Calculated properties

formula & case & method & remark & result \\
\hline
isolated neutral Be–Ti diatomic system & lowest electronic state found, relative to the separated-atom limit & scalar-relativistic Hartree-Fock & not checked against measurements & interaction energy at a separation of 2.2 Å 0.779 eV \\
H interstitial in amorphous In-Ga-Zn-O (In:Ga:Zn = 1:3:2) & q = 0, H–Zn = 1.85 Å, nearest O at 2.33 Å from H & r²SCAN & a learned potential made the glass & Bader charge of H -0.09 e \\
clean Cu(111) surface & reaction [C5H4N]* + MoO2Cl2 → Cl* + [C5H4N]MoO2Cl* at a full inhibitor layer of pyridine (bound by pyridine → C5H4N* + ½ H2; 4.7 per nm²), supercell area of 1.48 nm² & optB88-vdW//r2SCAN+rVV10 & not checked against measurements; from a constrained structure, not a true saddle; the adsorbed precursor is ionized, so this holds only at about one per cell & barrier height measured from the adsorbed state 1.81 eV \\
Ta(110) with 1/4 ML of substitutional Si in the topmost layer & - & RPBE & the added element's arrangement is assumed & workfunction 4.15 eV \\
the gas-phase dissociative ionization e⁻ + IrCp(CO)(PMe3) → IrCp(CO) + PMe3⁺ + 2 e⁻ & - & ωB97M-V//ωB97X-D3(BJ) & not checked against measurements; a ground state's spin is unsure & thermochemical onset at 0 K 10.88 eV \\
hydroxyl-terminated monoclinic-phase ZrO2(-111) carrying 4.5 bridging OH groups per nm², after 4.5 OH groups per nm² were each replaced by one Br & cell area 1.33 nm² & rev-vdW-DF2//r2SCAN+rVV10 & - & shift of the vacuum level from the unmodified surface, relative to the potential deep in the slab 1.54 eV \\
Sb-doped 4H-SiC (P6₃mc, 3.0×10²¹ cm⁻³, 6.25% of C sites substituted) & periodic array of neutral dopants, site beside 4 Si (hexagonal), at the undoped r2SCAN lattice, site symmetry 3m & r²SCAN & not checked against measurements; another form is close in energy, and other methods may prefer it & interatomic distance from Sb averaged over its first nearest neighbors (1NN) 2.290 Å; smallest first-neighbour distance around antimony 2.284 Å; maximum nearest-neighbour distance of Sb 2.307 Å; deviation of the antimony position from the ideal site 0.04 Å; spin magnetic moment per dopant atom 0.70 μB; average nearest-neighbor distance of the replaced atom in the undoped crystal 1.886 Å \\
amorphous Ta2O5 sandwiched between TiN(001) electrodes with 5.2 additional O atoms/nm² & Ti atom (bonded to 6 N at 2.11 to 2.14 Å; 4.3 Å into the electrode from the electrode's outer plane) in a stack & PBEsol ΔSCF on r2SCAN geometries & atoms' shifts narrowly missed their lab check; one small model of the interface & Ti 2p3/2 XPS peak position in binding energy (EF = 0, calibrated to one measured peak) 455.48 eV; Ti 2p chemical shift from the mean binding energy in the electrode interior -0.02 eV; initial-state contribution to the Ti 2p core-level shift relative to the mean line inside the electrode -0.02 eV; Ti 2p final-state shift (screening part only) relative to the electrode-interior mean 0.00 eV \\
the reactant complex of the gas-phase reaction MoO2Br2 + Si(OH)2(OSiH3)2 → MoO(OSi(OH)(OSiH3)2)(OH)Br2 & singlet; second reactant: a molecular model of a geminal silanol; surface modeled: silica & ωB97X-D3(BJ) & - & molar entropy at 298 K and 1 bar referenced to the isolated reactants -196.1 J/(mol K); Mo–O distance for the extra bond between the two reactants 2.44 Å; Mo-O Mayer bond order (extra bond between the reactants) 0.22; Hirshfeld charge of the first reactant fragment -0.04 e \\
isolated neutral H–Ni diatomic system & lowest electronic state found, relative to the separated-atom limit & scalar-relativistic PBE0 & not checked against measurements & interaction energy at a separation of 0.25 Å 396.5 eV; interaction energy at a separation of 0.3 Å 255.5 eV; interaction energy at a separation of 0.35 Å 169.4 eV; interaction energy at a separation of 0.4 Å 115.3 eV; interaction energy at a separation of 0.45 Å 80.32 eV; interaction energy at a separation of 0.5 Å 57.09 eV \\
SiH2I2 adsorbed on H-terminated Si(111), with one H on each top Si atom & molecular adsorption, coverage 0.87 nm⁻² & r2SCAN+rVV10 & - & energy cost of deforming the surface to its adsorbed geometry 0.00 eV; distortion energy of the adsorbate, E_dist,ads 0.00 eV; adsorbate-surface interaction energy E_int at the adsorbed geometry -0.30 eV; adsorption energy contribution from nonlocal vdW correlation -0.25 eV; zero-point energy change upon adsorption (ΔZPE) 0.01 eV; maximum harmonic frequency of the adsorbate 2258 cm^-1 \\
the gas-phase dissociation BMeI → BI + CH3 & - & ωB97M-V//ωB97X-D3(BJ) & not checked against measurements & BDE at 0 K 2.97 eV \\